crystal, system, method, remark, "outward kinetic energy of escaped oxygen (estimated, 12.93 eV recoil) [eV]", "outward kinetic energy of escaped oxygen (estimated, 13.71 eV recoil) [eV]"
α-quartz SiO2(0001) with 9.7 geminal silanols per nm², "recoil ejection of O from the surface, PKA: O with 2 O–Si bonds to the surface, depth from topmost atom: 1.51 Å, direction: outward normal, cell: 1.44 nm², temperature: 0 K", r2SCAN molecular dynamics, not checked against measurements, 0.48, 1.49